Q: What does rev-vdW-DF2 give for CH<sub>3</sub>NH<sub>2</sub> adsorbed on the Ni/Si-terminated NiSi(111) surface?
A: The d(N_ads–Si_surf), shortest is 1.96 Å, the C–H bond length in the adsorbate is 1.10 Å, the C–N bond length in the adsorbate is 1.49 Å and the N–H bond length in the adsorbate is 1.03 Å.

Task: estimate the rev-vdW-DF2 result for the band of the O-H stretch of weakly hydrogen-bonded OH bonded to Ga (6 modes per cell) on GaN(10-10), with one OH on each top Ga and one H on each top N (1.0 nm² cell).
Answer: ω<sub>harm</sub> (intensity-weighted mean) 3576 cm-1

Task: estimate the vdW-DF2 result for Hf(NEtMe)4 adsorbed on TiN(111), with a full layer of NH in the places of the next N (molecular adsorption, coverage 0.68 nm⁻²) (remark: not checked against measurements; an idealized termination).
Answer: binding energy to the surface (negative if bound) -0.87 eV

Q: What does HSE06 give for a Si vacancy near the SiO<sub>2</sub>/4H-SiC interface, with SiO<sub>2</sub> on both polar faces (4H-SiC(000-1)/SiO<sub>2</sub>, C face, interface 2, 6.4 Å inside the SiC, site coordination 4 C) (remark: one site in one model; the defect moves or rebonds away from this site; this method missed its lab check; includes rebonding)?
A: The configuration-coordinate difference ΔQ between the +1 and -1 charge states is 9.4 amu^½ Å.

Q: What does r2SCAN + a Boltzmann size-effect model give for ScNi (Pm-3m, cubic) (Fuchs–Sondheimer p = 0, no grain-boundary scattering, averaged over orientations) (remark: not checked against measurements; its bulk resistivity comes from a calculation that missed its lab check)?
A: The 295 K resistivity of a square nanowire, 5 nm × 5 nm cross-section is 23.1 μΩ cm, the 295 K resistivity of a square nanowire, 10 nm × 10 nm cross-section is 15.4 μΩ cm, the 295 K resistivity of a square nanowire, 20 nm × 20 nm cross-section is 11.6 μΩ cm and the 295 K resistivity of a square nanowire, 50 nm × 50 nm cross-section is 9.52 μΩ cm.

Task: estimate the r2SCAN+rVV10 result for the reaction H* + H* → H2(g) (recombinative desorption) at two neighbouring top atoms (Ge-H and Ge-H) on H-terminated Si(111) (in-plane supercell area 1.15 nm²) (remark: not checked against measurements).
Answer: net reaction energy to the desorbed, separated products 1.77 eV, reaction energy with products still adsorbed 1.73 eV and desorption energy of the gaseous product 0.04 eV

Task: estimate the scalar-relativistic r2SCAN result for an isolated pair of neutral H and S atoms (lowest electronic state found, spin-unrestricted).
Answer: N<sub>α</sub> − N<sub>β</sub> at R = 0.6 Å 1, N<sub>α</sub> − N<sub>β</sub> at R = 0.7 Å 1, N<sub>α</sub> − N<sub>β</sub> at R = 0.8 Å 1, N<sub>α</sub> − N<sub>β</sub> at R = 0.9 Å 1, N<sub>α</sub> − N<sub>β</sub> at R = 1 Å 1 and N<sub>α</sub> − N<sub>β</sub> at R = 1.1 Å 1

Task: estimate the TASK on r2SCAN geometries result for Ga-substituted 4H-SiC (P63mc, 2.78% of C atoms replaced, dopant density 1.3×10²¹ cm⁻³) (periodic neutral impurity centers of 3m symmetry, hexagonal site with a first shell of 4 Si, pristine r2SCAN lattice vectors, non-SOC calculation) (remark: not checked against measurements; another form is close in energy, and other methods may prefer it; one dopant per cell can't show mixed charge states).
Answer: host-band free-carrier density normalised to the dopant density 0.00

Task: estimate the rev-vdW-DF2 result for Al(CH<sub>3</sub>)<sub>3</sub>Cl* dissociation into Al(CH<sub>3</sub>)<sub>2</sub>Cl* and CH<sub>3</sub>* on the Al/Ir-terminated IrAl(110) surface.
Answer: r(Al···C) of the scissile bond in the transition structure 2.77 Å, magnitude of the imaginary frequency at the transition state in the rigid-slab approximation 22 cm-1, net Bader charge of the adsorbate at the transition state -0.28 e and ZPE correction to the forward barrier -0.01 eV

Q: What does PBEsol on HSE06 geometries give for a F interstitial paired with an Au substitutional (F<sub>i</sub>–Au<sub>Si</sub>) in Si (charge 0, spin 1, about Cs symmetry, nucleus: Si with 4 Si at 2.34 to 2.36 Å, 3.74 Å from the atom with the most spin) (remark: the ground state is unsure)?
A: The net unpaired spin inside the atomic Voronoi polyhedron is 0.042 electrons.

Task: estimate the PBE0-D3(BJ)//ωB97X-D3(BJ) result for the gas-phase dissociative electron attachment e⁻ + ZnCpCl → ZnCl + Cp⁻ (remark: not checked against measurements).
Answer: 0 K thermochemical threshold energy 1.08 eV

Q: What does r2SCAN give for wurtzite GaN with Mg on 33.3% of the cation sites and Ta on 16.7% of the cation sites (stress-free, one quasi-random Ga24Mg16Ta8N48 cell, single domain) (remark: not checked against measurements)?
A: The elastic tensor component C<sub>11</sub> is 258 GPa, the elastic tensor component C<sub>12</sub> is 115 GPa, the elastic tensor component C<sub>13</sub> is 96 GPa, the elastic tensor component C<sub>33</sub> is 202 GPa and the elastic tensor component C<sub>44</sub> is 75 GPa.

Task: estimate the ωB97M-V/C-PCM//B3LYP-D4 with no outer waters and a literature proton hydration energy result for [Hf(OH)<sub>4</sub>(H<sub>2</sub>O)<sub>2</sub>](aq) + H⁺(aq) + Cl⁻(aq) = [HfCl(OH)<sub>3</sub>(H<sub>2</sub>O)<sub>2</sub>](aq) + H<sub>2</sub>O (remark: not checked against measurements, and ωB97M-V/SMD's mean absolute error on binding constants is 8.1 log units).
Answer: log K at 25 °C 6.5

Task: estimate the RPBE ΔSCF on r2SCAN+rVV10 geometries result for a surface Si atom (bonded to 3 Si and 4 Ti, and to O of the adsorbate; level with the adsorbate-free surface's top heavy atom) beside intact adsorbed acetic acid on TiSi<sub>2</sub>(001) (Strukturbericht C54, clean surface) (areal coverage of 0.64 per square nanometer) (remark: its lab check passed, but had no case like this; the thin slab distorts; the surface is metastable, as it has a lower form).
Answer: Si 2p3/2 core-level binding energy (CLBE, Fermi-level reference, aligned to one measured peak) 99.85 eV and Si 2p3/2 relative binding energy (substrate line set to zero) 0.78 eV

Task: estimate the ωB97M-V/SMD//B3LYP-D4 with no outer waters result for the aqueous conversion of [Zr(C2H4NO2)(OH)3(H2O)] (distorted octahedral, singlet, ligand bound by 1 amine N and 1 carboxyl O) to [Zr(C2H4NO2)(OH)3(H2O)2] (capped octahedral, singlet, ligand bound by 1 amine N and 1 carboxyl O) (balanced by liquid water; ligand, in any protonation state: glycinate) (remark: not checked against measurements).
Answer: standard ΔG at 25 °C 11.6 kJ mol⁻¹

Task: estimate the rev-vdW-DF2 result for the splitting of molecularly adsorbed O<sub>2</sub> into 2 O adatoms on the Si-terminated IrSi(011) facet (axes ordered b < a < c) (remark: not checked against measurements).
Answer: ΔE of reaction with adsorbates at infinite separation -2.28 eV